monoclinic HfO<sub>2</sub>, C substitutional on O, charge -2, at a 4-fold site of O, C1 symmetry, local vibrational mode: the only one by r²SCAN (remark: may lie within the host's longitudinal optical band) -> proportion of the vibrational mode's kinetic energy localised on the carbon of the defect 0.78
α-quartz SiO<sub>2</sub>, S–H complex (S<sub>O</sub>–H<sub>i</sub>), charge -1, C1 symmetry, local vibrational mode: the only one, mainly a stretch of Si-H by r²SCAN -> proportion of the vibrational mode's kinetic energy localised on the hydrogen of the defect 0.97, squared amplitude of the normalized mass-weighted eigenvector on a Si atom 1.48 Å from the defect H 0.02, angle between the c axis and the displacement of the defect H atom 69 °
diamond cubic Si [Fd-3m], B–Cu complex (B<sub>Si</sub>–Cu<sub>i</sub>), charge 0, C3v symmetry, local vibrational mode: the only one found about its light atoms by r²SCAN (remark: further local modes may be missing) -> proportion of the vibrational mode's kinetic energy localised on the boron of the defect 0.88, squared amplitude of the normalized mass-weighted eigenvector on a Si atom 2.06 Å from the defect B 0.09, angle of the mode eigenvector to a ⟨111⟩ axis at the defect's boron atom 0 °
4H-SiC [P63mc], interstitial H next to interstitial N, 4H polytype, charge 0, Cs symmetry, local vibrational mode: the 3rd highest of 8, mainly a stretch of C-N by r²SCAN -> proportion of the vibrational mode's kinetic energy localised on the nitrogen of the defect 0.49, squared amplitude of the normalized mass-weighted eigenvector on a C atom 1.09 Å from the defect H 0.48, angle between the c axis and the displacement of the defect N atom 75 °
molybdenite (MoS<sub>2</sub>) [P6<sub>3</sub>/mmc], O–vacancy complex (O<sub>S</sub>–Vac<sub>S</sub>), 2H polytype, at the measured lattice, charge 0, C3v symmetry, local vibrational mode: the 2nd highest of 2, 2-fold degenerate by r²SCAN (remark: may lie within the host's longitudinal optical band) -> proportion of the vibrational mode's kinetic energy localised on the oxygen of the defect 0.88, fraction of the mode's kinetic energy on a Mo atom 2.04 Å from the defect's O atom (largest fraction among 3 such atoms) 0.04, fraction of the mode's kinetic energy on a Mo atom 2.04 Å from the defect's O atom (2nd largest fraction among 3 such atoms) 0.04, kinetic energy fraction of the mode localised on the 3rd largest contributor of the 3 Mo neighbours at 2.04 Å from the defect O 0.04
HfZrO4 [Pc], Y on Zr's site next to interstitial H, polar orthorhombic phase, Hf and Zr in alternate (001) planes, charge 0, C1 symmetry, local vibrational mode: the 3rd highest of 3, a bend or wag of H across its bond to O by r²SCAN (remark: may lie within the host's longitudinal optical band) -> proportion of the vibrational mode's kinetic energy localised on the hydrogen of the defect 0.84, fractional contribution to the kinetic energy of the mode from one oxygen atom located 0.97 Å from the defect hydrogen 0.05
β-Si<sub>3</sub>N<sub>4</sub>, Ge–H complex (Ge<sub>Si</sub>–H<sub>i</sub>), charge -1, Cs symmetry, local vibrational mode: the highest of 2, mainly a stretch of N-H by r²SCAN -> proportion of the vibrational mode's kinetic energy localised on the hydrogen of the defect 0.94, fractional contribution to the kinetic energy of the mode from one nitrogen atom located 1.01 Å from the defect hydrogen 0.06, angle between the c axis and the displacement of the defect H atom 90 °
wurtzite ZnO, Li–N complex (Li<sub>Zn</sub>–N<sub>O</sub>), charge -1, C3v symmetry, local vibrational mode: the 2nd highest of 4, 2-fold degenerate, in a phonon gap by r²SCAN -> highest single-atom kinetic energy fraction of the mode among 3 O neighbors at 1.93 Å from the defect Li atom 0.15, fraction of the mode's kinetic energy on an O atom 1.93 Å from the defect's Li (2nd largest fraction among 3 such atoms) 0.14, proportion of the vibrational mode's kinetic energy localised on the lithium of the defect 0.12, proportion of the vibrational mode's kinetic energy localised on the nitrogen of the defect 0.12, mode kinetic energy fraction on O at 1.93 Å from the defect Li atom (3rd highest value among 3 such neighbors) 0.07, largest single-atom fractional contribution to the kinetic energy of the mode among 4 nearby zinc atoms 0.04
zinc-blende BN, vacancy–H complex (Vac<sub>B</sub>–H<sub>i</sub>), charge 0, C3v symmetry, local vibrational mode: the only one, mainly a stretch of N-H by r²SCAN -> proportion of the vibrational mode's kinetic energy localised on the hydrogen of the defect 0.94, fractional contribution to the kinetic energy of the mode from one nitrogen atom located 1.02 Å from the defect hydrogen 0.06, angle of the mode eigenvector to a ⟨111⟩ axis at the defect's hydrogen atom 0 °
wurtzite GaN [P63mc], Fe on Ga's site next to Si on Ga's site, charge +1, C1 symmetry, local vibrational mode: the 5th highest of 7, in a phonon gap by r²SCAN -> proportion of the vibrational mode's kinetic energy localised on the silicon of the defect 0.42, proportion of the vibrational mode's kinetic energy carried by an N neighbour 1.78 Å away from the Si of the defect (greater share of 2 such neighbours) 0.10, fractional contribution to the kinetic energy of the mode from one nitrogen atom located 1.77 Å from the defect silicon 0.09, kinetic energy distribution (KED) fraction for one iron atom in the vicinity of the defect 0.07, kinetic energy distribution (KED) fraction for one gallium atom in the vicinity of the defect 0.06, mode kinetic energy fraction on N at 1.78 Å from the defect Si atom (lower value of 2 such neighbors) 0.05
corundum (Al<sub>2</sub>O<sub>3</sub>), C–Mg complex (C<sub>O</sub>–Mg<sub>Al</sub>), charge +1, C1 symmetry, local vibrational mode: the only one by r²SCAN (remark: may lie within the host's longitudinal optical band) -> proportion of the vibrational mode's kinetic energy localised on the carbon of the defect 0.58, fractional contribution to the kinetic energy of the mode from one oxygen atom located 1.55 Å from the defect carbon 0.12, fractional contribution to the kinetic energy of the mode from one oxygen atom located 2.15 Å from the defect magnesium 0.06, fractional contribution to the kinetic energy of the mode from one aluminum atom located 2.01 Å from the defect carbon 0.06, fractional contribution to the kinetic energy of the mode from one oxygen atom located 1.59 Å from the defect carbon 0.06, angle between the c axis and the displacement of the defect C atom 24 °
beta-Ga<sub>2</sub>O<sub>3</sub>, C–H complex (C<sub>O</sub>–H<sub>i</sub>), charge +1, at a 3-fold site of O, C1 symmetry, local vibrational mode: the 4th highest of 4 by r²SCAN (remark: may lie within the host's longitudinal optical band) -> proportion of the vibrational mode's kinetic energy localised on the carbon of the defect 0.86, squared amplitude of the normalized mass-weighted eigenvector on a Ga atom 1.93 Å from the defect C 0.03, squared amplitude of the normalized mass-weighted eigenvector on a Ga atom 1.98 Å from the defect C 0.02, fractional contribution to the kinetic energy of the mode from one oxygen atom located 1.61 Å from the defect carbon 0.02
InGaZnO4 [P2/m], Al on Ga's site next to interstitial H, Ga and Zn ordered in rows, charge +1, C1 but nearly Cs symmetry, local vibrational mode: the highest of 4, mainly a stretch of O-H by r²SCAN -> proportion of the vibrational mode's kinetic energy localised on the hydrogen of the defect 0.95, fractional contribution to the kinetic energy of the mode from one oxygen atom located 0.97 Å from the defect hydrogen 0.05
C [Fd-3m], Al on C's site next to interstitial H, charge 0, Cs symmetry, local vibrational mode: the 2nd highest of 2 by r²SCAN -> proportion of the vibrational mode's kinetic energy localised on the hydrogen of the defect 0.89, squared amplitude of the normalized mass-weighted eigenvector on a C atom 1.10 Å from the defect H 0.09, fractional contribution to the kinetic energy of the mode from one aluminum atom located 1.45 Å from the defect hydrogen 0.02, angle of the mode eigenvector to a ⟨111⟩ axis at the defect's hydrogen atom 22 °
baddeleyite (ZrO<sub>2</sub>), Cl–H complex (Cl<sub>O</sub>–H<sub>i</sub>), charge 0, at a 3-fold site of O, C1 symmetry, local vibrational mode: the 3rd highest of 3 by r²SCAN -> proportion of the vibrational mode's kinetic energy localised on the hydrogen of the defect 0.91, fractional contribution to the kinetic energy of the mode from one oxygen atom located 2.32 Å from the defect hydrogen 0.04
cubic GaAs, Si–H complex (Si<sub>As</sub>–H<sub>i</sub>), charge 0, nearly C3v symmetry, local vibrational mode: the 6th highest of 6, shared by the defect's H and Si by r²SCAN -> kinetic energy fraction of the mode localised on the 3rd largest contributor of the 3 Ga neighbours at 2.37 Å from the defect Si 0.03, modal KE fraction (nearby As, 2nd highest value of 3) 0.03, squared amplitude of the normalized mass-weighted eigenvector on a nearby As atom (3rd largest value among 3 such atoms) 0.02, angle of the mode eigenvector to a ⟨111⟩ axis at the defect's hydrogen atom 23 °